rock salt neodymium(III) nitride, (210) face, terminated by a half layer of NdN over NdN by DFT (r2SCAN) (remark: 4f levels left out) => azimuthally averaged tensile surface stress 1.1 N/m
zirconium copper silicide ZrCuSi (Pnma, no. 62), (100) face, terminated by a half layer of Zr over a half layer of Zr and Cu by DFT (r2SCAN) => azimuthally averaged tensile surface stress 1.7 N/m